DFT results

1. TiZn2Si [P4/mmm]: LDA (remark: without LO-TO splitting) ω_max(Γ) 351 cm⁻¹
2. Ag2AlBS4 [I-4], (001)-plane biaxial strain: +1.5%: PBEsol (remark: without LO-TO splitting) ω_max(Γ) 611 cm⁻¹